Simulation summary

formula; symmetry; system; theory; remark; result
Al6PAs3Sb2; Pm; neutral As vacancy (site 2 of 3), 24-atom cell, from the pure elements; HSE06 hybrid DFT; doubtful: it includes the strain energy of another functional's geometry; formation energy 4.0 eV
AgP2VS6; -; neutral S vacancy (site 1 of 3) in a sheet, 20-atom cell; TM; not the ground state; "density of electronic states g(E) within roughly 0.4 eV on either side of the Fermi level 0.225 states/eV per atom; spin polarization around the Fermi energy 43.28 %; M_tot per cell 3.992 Bohr magnetons; largest on-site spin moment 1.773 Bohr magnetons"
V4Rh5; I4/mmm; (100) surface, 8.0 Å film; HSE12; -; density of electronic states g(E) within roughly 0.2 eV on either side of the Fermi level 0.777 states/eV per atom
LaRu2SiAs; I4mm; neutral Si vacancy, 25-atom cell, from the pure elements; PET-OMAD-S (machine-learned potential); -; formation energy 4.1 eV
monoclinic SnGe4C(010) slab; Cm; film thickness 7.6 Å; optB86b-vdW; -; E_vac − E_CBM 4.4 eV
trigonal Ta2Sn3Se10; P-3m1; neutral antisite Ta on the Sn sublattice (site 2 of 2), cell size N_atoms = 45; r²SCAN+D3(BJ); -; density of electronic states g(E) within roughly 0.4 eV on either side of the Fermi level 0.304 states/eV per atom
tetragonal Th2NBiO(100) slab; I-4m2; film thickness 8.1 Å; MACE-MPA-0 (machine-learned potential); -; E_surf 1.0 J/m²
tetragonal In2Ga2PAs3; P-4m2; neutral vacant In site, 32-site supercell, all Δμ = 0 relative to the elemental phases; DFT-LDA; doubtful: it includes the strain energy of another functional's geometry; formation energy 3.6 eV
trigonal Pd3AgCu2Au2In4; P3m1; -; AM05; doubtful: it includes the strain energy of another functional's geometry; formation energy per atom -0.2 eV atom⁻¹
rhombohedral W4C3; R-3m; -; r2SCAN meta-GGA; -; atomic volume 11 Å3/atom
orthorhombic TiCoAs(010) slab; Pnma; film thickness 5.5 Å; r²SCAN+rVV10; -; density of electronic states g(E) within roughly 0.2 eV on either side of the Fermi level 1.115 states/eV per atom
bcc Mo; -; substitutional Cd, sublattice concentration 1/32; HSE06 hybrid DFT; doubtful: it includes the strain energy of another functional's geometry; substitution energy E_sub 1.8 eV
monoclinic AgGaOS(001) slab; P21/c; film thickness 8.7 Å; HISS; -; E_vac − E_CBM 3.9 eV
Sc6Ru5Ag; Immm; -; WC; -; calculated bandgap energy 0.0 eV
half-Heusler MgNiSb; -; Cd-for-Mg substitution, dopant: Cd, 6.25%; HISS; -; density of electronic states g(E) within roughly 0.4 eV on either side of the Fermi level 0.354 states/eV per atom
trigonal Pt2Si; P31m; Zn-for-Pt substitution (11-fold site), sublattice concentration 1/18; DFT (PBEsol); -; density of electronic states g(E) within roughly 0.4 eV on either side of the Fermi level 0.142 states/eV per atom
tetragonal Rb2TiCl4Br2(100) slab; I4/mmm; film thickness 10.7 Å; HSE06 hybrid DFT; -; E_vac − E_CBM 4.4 eV
Hf4ZrS10; P-3m1; neutral Zr interstitial, 60-atom cell, from the pure elements; HSE06+D3(BJ); doubtful: it includes the strain energy of another functional's geometry; formation energy -1.5 eV
monoclinic Au7AgSn2Sb2; C2/m; Al-for-Sn substitution, sublattice concentration 1/8; r2SCAN meta-GGA; -; substitution energy E_sub -0.4 eV
orthorhombic ordered In0.625Al0.375Sb; Amm2; Ge-for-Sb substitution (site 4 of 6), sublattice concentration 1/16; PET-OMat-S (machine-learned potential); -; substitution energy E_sub 0.6 eV
D019 Ti3In; -; Hf-for-Ti substitution, sublattice concentration 1/18; DFT (PBEsol); -; density of electronic states g(E) within roughly 0.4 eV on either side of the Fermi level 1.226 states/eV per atom
monoclinic Mg5Sn2; C2/c; neutral antisite Mg on the Sn sublattice, cell size N_atoms = 28; r²SCAN+SOC; -; density of electronic states g(E) within roughly 0.4 eV on either side of the Fermi level 0.326 states/eV per atom
MnRu5Al4; P4/mmm; (110) surface, 4.2 Å film; DFT (PBEsol); -; E_surf 2.6 J/m²
rhombohedral Mg6Ga5N; R-3c; -; PET-OMat-S (machine-learned potential); -; "modulus of rigidity (Hill average) 15.36 GPa; Young's modulus (Voigt–Reuss–Hill average) 41.51 GPa; C11 60.89 GPa; C12 36.42 GPa; C13 39.79 GPa; C33 66.16 GPa"
tetragonal V3Mo4(100) slab; I4/mmm; film thickness 4.6 Å; HSE06 hybrid DFT; -; calculated bandgap energy 0.0 eV
tetragonal Au3Ag2; P4/m; -; r2SCAN meta-GGA; -; "unit cell dimension a 6.489 Å; cell parameter along the c axis 4.129 Å"
tetragonal Ti2FePt; P4/mmm; -; r2SCAN meta-GGA; -; "density of electronic states g(E) within roughly 0.2 eV on either side of the Fermi level 0.823 states/eV per atom; mean Fermi speed 2.696 10⁵ m/s"
B2 NiAl; Pm-3m; Ta-for-Ni substitution, sublattice concentration 1/16; r2SCAN meta-GGA; -; substitution energy E_sub 2.9 eV
orthorhombic CaLaNiCu(110) slab; Amm2; film thickness 5.7 Å; r2SCAN meta-GGA; -; "average nearest-neighbor distance ⟨dNN⟩ 2.544 Å; slab thickness d between the centres of the outermost atoms 5.392 Å; shortest interatomic distance d_min 2.335 Å"
rhombohedral Bi8Te3; R-3m; -; r²SCAN+rVV10; -; calculated E_gap (HOMO-LUMO) 0.000 eV
tetragonal ordered Ba0.5Sr0.5Po; P4/mmm; -; PET-MAD-S 1.6 (machine-learned potential); -; B0 32 GPa
Ti2In5; -; (100) film, thickness of about 10 Å, with substitution of the outermost In by Zn; DFT (PBEsol); -; "spin polarization around the Fermi energy 6.91 %; largest on-site spin moment 0.907 Bohr magnetons"